We ran r²SCAN+SOC on hole-type charge carriers in Cl1 Cu1 Se2 (#14) (remark: The undoped crystal's own electrons and holes change the coefficient by 10 μV/K or more up to 10¹⁸ per cm³ at 600 K and up to 10¹⁹ at 900 K, and the second set's often at heavier doping and lower temperature too. Those values, of which some even have their sign reversed, hang on the gap, and on giving electrons and holes the same relaxation time. r2SCAN usually makes a gap too narrow. HSE06 gives these bands a gap of 1.52 eV) and found that its peak thermoelectric power factor per relaxation time at room temperature is 11 ×10¹⁰ W/(m K² s), its peak thermoelectric power factor per relaxation time at 600 K is 19 ×10¹⁰ W/(m K² s) and its peak thermoelectric power factor per relaxation time at 900 K is 23 ×10¹⁰ W/(m K² s).
When hole-type charge carriers in K1 P1 Se5 Ti1 (#12) is calculated with r²SCAN+SOC (remark: The undoped crystal's own electrons and holes change the coefficient by 10 μV/K or more up to 10¹⁹ per cm³ at 900 K, and the second set's often at heavier doping and lower temperature too. Those values hang on the gap, and on giving electrons and holes the same relaxation time. r2SCAN usually makes a gap too narrow. HSE06 gives these bands a gap of 1.63 eV), the peak thermoelectric power factor per relaxation time at room temperature is 9.1 ×10¹⁰ W/(m K² s), the peak thermoelectric power factor per relaxation time at 600 K is 15 ×10¹⁰ W/(m K² s) and the peak thermoelectric power factor per relaxation time at 900 K is 18 ×10¹⁰ W/(m K² s).
When negative charge carriers (e⁻) in Cd1 Hg1 Se2 (#8) is calculated with HSE06+SOC, the peak thermoelectric power factor per relaxation time at room temperature is 0.88 ×10¹⁰ W/(m K² s), the peak thermoelectric power factor per relaxation time at 600 K is 2.5 ×10¹⁰ W/(m K² s) and the peak thermoelectric power factor per relaxation time at 900 K is 4.6 ×10¹⁰ W/(m K² s).
When electrons in Zn3Sb2 (C2/m) is calculated with HSE06+SOC, the peak thermoelectric power factor per relaxation time at room temperature is 4.7 ×10¹⁰ W/(m K² s), the peak thermoelectric power factor per relaxation time at 600 K is 12 ×10¹⁰ W/(m K² s) and the peak thermoelectric power factor per relaxation time at 900 K is 33 ×10¹⁰ W/(m K² s).
We ran r²SCAN+SOC on negative charge carriers (e⁻) in Hg1 P2 (#160) (remark: The undoped crystal's own electrons and holes change the coefficient by 10 μV/K or more up to 10¹⁸ per cm³ at 600 K and up to 10¹⁹ at 900 K, and the second set's often at heavier doping and lower temperature too. Those values hang on the gap, and on giving electrons and holes the same relaxation time. r2SCAN usually makes a gap too narrow. HSE06 gives these bands a gap of 0.66 eV) and found that its peak τ-scaled power factor σS²/τ at room temperature under the constraint abs(S) ≥ 100 μV K⁻¹ is 26 ×10¹⁰ W/(m K² s).
When negative charge carriers (e⁻) in monazite-type bismuth(III) phosphate is calculated with HSE06+SOC, the peak thermoelectric power factor per relaxation time at room temperature is 8.1 ×10¹⁰ W/(m K² s), the peak thermoelectric power factor per relaxation time at 600 K is 15 ×10¹⁰ W/(m K² s) and the peak thermoelectric power factor per relaxation time at 900 K is 19 ×10¹⁰ W/(m K² s).
We ran r²SCAN+SOC on hole-type charge carriers in Ag1 F6 V1 (#12) (remark: The undoped crystal's own electrons and holes change the coefficient by 10 μV/K or more up to 10¹⁹ per cm³ at 900 K, and the second set's often at heavier doping and lower temperature too. Those values hang on the gap, and on giving electrons and holes the same relaxation time. r2SCAN usually makes a gap too narrow. HSE06 gives these bands a gap of 2.10 eV) and found that its peak thermoelectric power factor per relaxation time at room temperature is 17 ×10¹⁰ W/(m K² s), its peak thermoelectric power factor per relaxation time at 600 K is 28 ×10¹⁰ W/(m K² s) and its peak thermoelectric power factor per relaxation time at 900 K is 29 ×10¹⁰ W/(m K² s).
We ran r²SCAN+SOC on holes in Cu3VTeS3 (R3m) (remark: The undoped crystal's own electrons and holes change the coefficient by 10 μV/K or more up to 10¹⁸ per cm³ at 900 K, and the second set's often at heavier doping and lower temperature too. Those values hang on the gap, and on giving electrons and holes the same relaxation time. r2SCAN usually makes a gap too narrow. HSE06 gives these bands a gap of 1.56 eV) and found that its peak τ-scaled power factor σS²/τ at room temperature under the constraint abs(S) ≥ 100 μV K⁻¹ is 4.2 ×10¹⁰ W/(m K² s).
We ran HSE06+SOC on negative charge carriers (e⁻) in Tl3TaSe4 (thallium tantalum selenide) (#217) and found that its peak thermoelectric power factor per relaxation time at room temperature is 14 ×10¹⁰ W/(m K² s), its peak thermoelectric power factor per relaxation time at 600 K is 33 ×10¹⁰ W/(m K² s) and its peak thermoelectric power factor per relaxation time at 900 K is 48 ×10¹⁰ W/(m K² s).
When hole-type charge carriers in Ba1 Sn2 (#164) is calculated with r²SCAN+SOC (remark: The undoped crystal's own electrons and holes change the coefficient by 10 μV/K or more up to 10¹⁹ per cm³ at 300 K, up to 10²⁰ at 600 K and up to 10²⁰ at 900 K, and the second set's often at heavier doping and lower temperature too. Those values, of which some even have their sign reversed, hang on the overlap, and on giving electrons and holes the same relaxation time. r2SCAN can close a real gap. HSE06 gives these bands no gap), the peak thermoelectric power factor per relaxation time at room temperature is 9.5 ×10¹⁰ W/(m K² s), the peak thermoelectric power factor per relaxation time at 600 K is 14 ×10¹⁰ W/(m K² s) and the peak thermoelectric power factor per relaxation time at 900 K is 21 ×10¹⁰ W/(m K² s).
When negative charge carriers (e⁻) in Ca3 In2 P4 (#58) is calculated with HSE06+SOC, the peak thermoelectric power factor per relaxation time at room temperature is 9.2 ×10¹⁰ W/(m K² s), the peak thermoelectric power factor per relaxation time at 600 K is 21 ×10¹⁰ W/(m K² s) and the peak thermoelectric power factor per relaxation time at 900 K is 33 ×10¹⁰ W/(m K² s).
When hole-type charge carriers in Al4 La2 O9 (#55) is calculated with r²SCAN+SOC (remark: The holes are so heavy that they may hop rather than move in bands, which the calculation assumes), the peak thermoelectric power factor per relaxation time at room temperature is 12 ×10¹⁰ W/(m K² s), the peak thermoelectric power factor per relaxation time at 600 K is 11 ×10¹⁰ W/(m K² s) and the peak thermoelectric power factor per relaxation time at 900 K is 12 ×10¹⁰ W/(m K² s).